La3Pt9ZnB2 (P-3m1), P_B center, 1 in 4; DFT-LDA; density of states within about 0.4 eV of the Fermi level 0.302 states/eV per atom
alpha-GeTe (R3m), Rh_Ge center, 1 in 16; HSE06 hybrid DFT; calculated gap between filled and empty levels 0.000 eV
PdNiAu2Sn6 (P21/c); r2SCAN meta-GGA; density of states within about 0.4 eV of the Fermi level 0.388 states/eV per atom
InAlGa6Sb8 (Pm), close pair; PET-OMat-S (machine-learned potential); interaction energy of the pair (negative for attraction) 0.000 eV
Zr3TaSe7Te (Cm), neutral Te_i center, 36-atom cell, from the pure elements; PET-OMat-S (machine-learned potential) (remark: doubtful: it includes the strain energy of another functional's geometry); defect formation energy 2.8 eV
FeCoNi, (001) slab, about 11 Å thick (on the ordered crystal's own axes), with Al for the outermost Fe; HISS; calculated band gap 0.0 eV
NaBeP (P4/nmm), (100) facet, 11.2 Å film; r2SCAN meta-GGA; ionization potential 3.8 eV
Nb2WMo6 (C2/m); HSEsol; density of states within about 0.2 eV of the Fermi level 0.408 states/eV per atom
Zr5Rh4Cu (P4/mmm), (110) facet, 7.0 Å film; HSE06 hybrid DFT; work function 3.9 eV
La3Pd (Pnma); rev-vdW-DF2; calculated band gap 0.0 eV
InGaS2Se (Cmc21), two-dimensional (2D) nanosheet, 3 layers; HSEsol (remark: doubtful: the cell may not be fully relaxed); calculated band gap 2.5 eV
Rh4InSn6 (I-42m), (001) surface, 9.7 Å film; vdW-DF2 (remark: doubtful); density of states within about 0.2 eV of the Fermi level 0.469 states/eV per atom
Ca2MnWO6 (P21/c), neutral O vacancy (next to 1 Ca, 1 Mn and 1 W), 40-atom cell; r2SCAN meta-GGA (remark: not the ground state); mean outward shift of the defect site's first shell of neighbours 0.030 Å; largest shift of a host atom 0.207 Å
Ag2SnTe3 (Cc), neutral v_Ag center (site 1 of 2), 36-atom cell, from the pure elements; r2SCAN meta-GGA (remark: doubtful: it includes the strain energy of another functional's geometry); defect formation energy 0.3 eV
Sn5Ge2Si5 (P3m1), Al_Si center (site 5 of 5), 1 in 15; r2SCAN+SOC; density of states within about 0.4 eV of the Fermi level 0.087 states/eV per atom
Cd3Zn2SeTe4 (I-4m2); r2SCAN meta-GGA; volume 31 Å³ per atom